DFT results

Task: estimate the DFT (PBEsol) result for Ga2Al5As2Sb5 (space group R3m) (remark: without LO-TO splitting).
Answer: highest Γ-point phonon frequency 355 cm^-1

Task: estimate the PET-OMat-S (machine-learned potential) result for hexagonal Ni5 V1 (space group P-62m, hexagonal).
Answer: formation energy -0.14 eV atom⁻¹

Q: What does DFT (r2SCAN) give for MgZn5S2Se4 (space group Cm) (-1.5% uniaxial strain along [001])?
A: The largest Se–ligand distance in the first coordination shell is 2.556 angstrom and the mean transverse normal strain is 0.389 %.

Q: What does DFT (r2SCAN) give for tetragonal Lu1 Mo5 (space group P4/mmm, tetragonal) ([100] axis strained uniaxially by +1%) (remark: without LO-TO splitting)?
A: The highest Γ-point phonon frequency is 263 cm^-1.

Q: What does vdW-DF2 give for tetragonal Cd1 Se2 Sn1 (space group P4/mmm, tetragonal) (remark: without LO-TO splitting)?
A: The highest Γ-point phonon frequency is 105 cm^-1.

Q: What does DFT (r2SCAN) give for CdZnTe2 (space group I-42d)?
A: The theoretical density is 5.670 g/cm³, the avg. NN distance r_NN is 2.699 angstrom, the lattice parameter along the a axis is 6.352 angstrom, the lattice constant c is 12.57 angstrom and the minimum distance from Cd to any other atom is 2.834 angstrom.

Task: estimate the GFN1-xTB (tight binding) result for trigonal C1 Ge1 Si10 (space group P3m1, trigonal) ((11-20) plane strained biaxially by +1.5%).
Answer: V/N 20.6 A^3/atom

Task: estimate the DFT (PBEsol) result for CaCdNH (space group P63mc).
Answer: V/N 14.6 A^3/atom

Q: What does DFT-LDA give for Ag2Pd3Sn2 (space group R3m)?
A: The DOS near E_F (about ±0.2 eV) is 0.304 states/eV per atom.

Task: estimate the HISS result for tetragonal Al1 Zr4 (space group I4/m, tetragonal).
Answer: lowest optical phonon frequency at Γ (imaginary shown as negative) 81.38 cm^-1

Task: estimate the PET-OMat-S (machine-learned potential) result for Ti2ZrNi (space group P4/mmm).
Answer: incompressibility 116 GPa

Task: estimate the HISS result for RuCo2Ni2 (space group R-3m) (-0.8% biaxial strain in the (0001) plane) (remark: doubtful).
Answer: V/N 12.7 A^3/atom

Q: What does DFT (PBEsol) give for Pd2InGa (space group P4/mmm) (remark: without LO-TO splitting)?
A: The highest Γ-point phonon frequency is 179 cm^-1.

Q: What does BLYP give for monoclinic Cd2 Hg1 Mg1 S2 Se2 (space group Pm, monoclinic)?
A: The electron effective mass m* is 0.08 m0.

Q: What does DFT (r2SCAN) give for monoclinic Al1 B2 Ga1 N4 (space group Cm, monoclinic) ((100) plane strained biaxially by -2.4%)?
A: The computed band-gap energy is 4.37 eV.

Q: What does hybrid DFT (HSE06) give for monoclinic N3 Nb2 Ta1 (space group Cm, monoclinic)?
A: The DOS near E_F (about ±0.2 eV) is 0.027 states/eV per atom.